First-principles data

formula, symmetry, system, functional, remark, result
Ba2ScNbO6, Pmm2, "+2.4% biaxial strain in the (010) plane, other dimensions held", PBEsol, -, "energy relative to the unstrained cell 14.74 meV/atom; mean in-plane stress, positive in tension 6.812 GPa"
rhombohedral InGa2AlO6, "R3, #146", +1% (0001) biaxial strain, PBE, -, "energy relative to the unstrained cell 2.456 meV/atom; mean in-plane stress, positive in tension 4.056 GPa"
orthorhombic PdNiZn2, "Pmmm, #47", sheared by +3.6% between the [100] and [001] axes, PET-OMat-S (machine-learned potential), -, energy relative to the unstrained cell 3.315 meV/atom; shear stress 2.186 GPa
monoclinic W2MoS3Se3, "Cm, #8", "(001)-plane biaxial strain: +1.6%, cell clamped out of plane", GFN1-xTB (tight binding), -, "energy relative to the unstrained cell 3.779 meV/atom; mean in-plane stress, positive in tension 1.995 GPa"
Sb2Se2Te, -, "two-dimensional crystal, under an in-plane biaxial strain of +1.5%", revPBE+SOC, doubtful: it includes the strain energy of another functional's geometry, energy relative to the unstrained cell -8.091 meV/atom
orthorhombic FeCoPdNi, "Pmmm, #47", -3% [100] uniaxial strain, MACE-MPA-0 (machine-learned potential), -, "energy relative to the unstrained cell 4.899 meV/atom; uniaxial stress, positive in tension -3.816 GPa"
trigonal SiGe, "P3m1, #156", -2% [0001] uniaxial strain, PET-OMAD-S (machine-learned potential), -, "energy relative to the unstrained cell 3.573 meV/atom; uniaxial stress, positive in tension -2.716 GPa"
CdHgSTe, R3m, +0.75% shear strain between [1-100] and [0001], PBEsol+D3, -, energy relative to the unstrained cell 0.041 meV/atom; shear stress 0.068 GPa
half-Heusler ScAuSn, F-43m, +3% uniaxial strain along [001], PBE, -, "energy relative to the unstrained cell 5.196 meV/atom; uniaxial stress, positive in tension 2.385 GPa"
tetragonal LiCu3, "I4/mmm, #139", -1.5% (110) biaxial strain, PET-MAD-S 1.6 (machine-learned potential), -, "energy relative to the unstrained cell 3.127 meV/atom; mean in-plane stress, positive in tension -2.941 GPa"
trigonal CaAl2Ge2, "P-3m1, #164", +0.8% [0001] uniaxial strain, PET-OMAD-S (machine-learned potential), -, "energy relative to the unstrained cell 0.362 meV/atom; uniaxial stress, positive in tension 0.677 GPa"
cubic CoFe, "Pm-3m, #221", "ε = +3% along [111], all other strain components zero", EAM (force field), -, "energy relative to the unstrained cell 10.23 meV/atom; uniaxial stress, positive in tension 9.050 GPa"
trigonal Mg2Zn2S3Se, "P3m1, #156", "(0001)-plane biaxial strain: +1.6%, cell clamped out of plane", PBEsol, -, "energy relative to the unstrained cell 4.693 meV/atom; mean in-plane stress, positive in tension 2.235 GPa"
monoclinic Ta2NbSbO10, "Pm, #6", +2% [100] uniaxial strain, PBE, -, "energy relative to the unstrained cell 5.245 meV/atom; uniaxial stress, positive in tension 5.913 GPa"
trigonal TiMo3CN3, "P3m1, #156", -2.25% (11-20) biaxial strain, SevenNet-0 (machine-learned potential), -, "energy relative to the unstrained cell 17.35 meV/atom; mean in-plane stress, positive in tension -11.92 GPa"
monoclinic Ta2NbN3, "Cm, #8", +2% (001) biaxial strain, revTPSS, -, "energy relative to the unstrained cell 18.57 meV/atom; mean in-plane stress, positive in tension 13.44 GPa"
hexagonal zinc indium sulfide, "P63mc, #186", "ε = -3% along [1-100], all other strain components zero", PBE+D3(BJ), -, "energy relative to the unstrained cell 6.522 meV/atom; uniaxial stress, positive in tension -3.114 GPa"
wurtzite aluminum phosphide, -, -1% [1-100] uniaxial strain, PET-OMAD-S (machine-learned potential), -, "energy relative to the unstrained cell 0.695 meV/atom; uniaxial stress, positive in tension -1.109 GPa"
CdZnSe2, R3m, +1.5% biaxial strain in the (0001) plane, PBEsol, -, "energy relative to the unstrained cell 3.040 meV/atom; mean in-plane stress, positive in tension 1.420 GPa"
3R-MoS2, R3m, -1% biaxial strain in the (0001) plane, PBE+D3(BJ), -, "energy relative to the unstrained cell 3.310 meV/atom; mean in-plane stress, positive in tension -2.932 GPa"
orthorhombic Al2Se2ClBr, "Pmm2, #25", +1.2% (001) biaxial strain, PBE+D3(BJ), -, "energy relative to the unstrained cell 2.427 meV/atom; mean in-plane stress, positive in tension 1.495 GPa"
W2MoSi6, C222, -3.6% biaxial strain in the (010) plane, LDA, -, "energy relative to the unstrained cell 61.82 meV/atom; mean in-plane stress, positive in tension -21.78 GPa"
rhombohedral GaScAl2O6, "R3, #146", +2% (0001) biaxial strain, PET-MAD-S 1.6 (machine-learned potential), -, "energy relative to the unstrained cell 11.62 meV/atom; mean in-plane stress, positive in tension 9.593 GPa"
orthorhombic Ta3Al5, "Pmmm, #47", sheared by +1.8% between the [010] and [100] axes, PET-OMAD-S (machine-learned potential), -, energy relative to the unstrained cell 1.830 meV/atom; shear stress 2.033 GPa